Simulation summary

Compound, Symmetry, System, Theory, Remark, E_vac − E_CBM [eV]
Mg3Nb6O11, P-3m1, "(01-11) face, half a plane of Mg termination above Nb4O5, from the bulk band edges", HSE06, -, 2.9
Cd3ZnTe4, I-42m, "(001) face, half a plane of Cd termination above 2 Te, from the bulk band edges", r2SCAN+rVV10, -, 4.0
TmP5, P2_1/m, "(010) face, TmP termination above P, from the bulk band edges", HSE06, 4f levels left out, 4.1
NiCr2Se4, C2/m, "(100) surface, ending in half a plane of Ni over Se, from the bulk band edges", r²SCAN, -, 4.8
NaBe4SbO7, P6_3mc, "(0001) face, Be termination above NaO3, from the bulk band edges", r²SCAN, -, 1.9
beta-AgAlO2, -, "(100) face, O termination above AgAl, from the bulk band edges", HSE06, -, 4.5
Ca3MnN3, Cmcm, "(001) face, Ca3MnN3 termination above Ca3MnN3, from the bulk band edges", r²SCAN, -, 2.7
La3AuSiS7, P6_3, "(11-20) face, La termination above S, La and 2 S, from the bulk band edges", HSE06, -, 2.0